With GGA-PBEsol, we obtain for monoclinic zirconium tantalum carbide ZrTa₅C₅ (space group C2/m) a mass per unit volume of 13.25 g cm⁻³, a formation energy with respect to competing phases of 34 meV atom⁻¹ and an electronic density of states at the Fermi level N(E_F) of 0.30 per eV per atom.

With r²SCAN, we obtain for hexagonal sodium nickel germanide NaNi₂Ge (space group P6₃/mmc) a mass per unit volume of 4.98 g cm⁻³, a formation energy with respect to competing phases of 107 meV atom⁻¹, an energy of cohesion of 3.66 eV atom⁻¹ and an electronic density of states at the Fermi level N(E_F) of 0.46 per eV per atom.